Computed values

With DFT (r2SCAN), we obtain for hexagonal Mo2P3 in P-6m2, #187 a formation energy of -0.61 eV/atom.

With r2SCAN+rVV10, we obtain for Na2BeF4 in R3 a formation energy of -3.15 eV/atom.

With DFT (r2SCAN), we obtain for tetragonal Fe7RhN in P42/mmc, #131 a formation energy of -0.09 eV/atom.

Calculations on rhombohedral CaMnNH in R-3m, #166 with r2SCAN+rVV10 yield a formation energy of -0.72 eV/atom.

With r2SCAN+rVV10, we obtain for trigonal Hf2SnS6 in P-3m1, #164 a formation energy of -1.38 eV/atom.

With DFT (r2SCAN), we obtain for orthorhombic Mn2CoSb in Cmcm, #63 a formation energy of -0.06 eV/atom.

Calculations on rhombohedral potassium digermanate (K2Ge2O5) in R3, #146 with DFT (r2SCAN) yield a formation energy of -1.89 eV/atom.

With DFT (r2SCAN), we obtain for tetragonal Pt3Cd in I4/mmm, #139 a formation energy of -0.19 eV/atom.